Simulation summary

Q: What does PBEsol at r²SCAN's lattice give for C$_\text{N}$ in sinoite (Si$_{2}$N$_{2}$O) (charge state -1, C1 symmetry)?
A: The ⟨d(C–Si)⟩ over 3 Si neighbors of the defect C is 1.745 Å.